Computed values

When Cu₅Au₄Zn₂ (P2/m) is calculated with r2SCAN meta-GGA, the perceptual lightness L* is 84, the a* coordinate in CIELAB color space is 6, the b* value is 8 and the colour coordinate C* (CIELAB) is 10.